Crystal, Case, Method, Remark, Mean ICOHP per F–Ag bond for F adsorbed in an fcc hollow and coordinated to 3 Ag [eV], ICOBI_avg(F–Ag) for fcc-hollow F adatoms each bound to 3 Ag
"initially bare Ag(111), after adsorbing 4.6 F per nm²", 0.86 nm² cell, r2SCAN+rVV10, from a provisional projection, -0.83, 0.11